Calculated properties

crystal; symmetry; case; functional; bond angle C-H-Al [degrees]
α-Al2O3; R-3c; C on O's site next to interstitial H, charge 0, C1 symmetry, atom: the defect's H, with 1 C and 1 Al as neighbours; r2SCAN; 79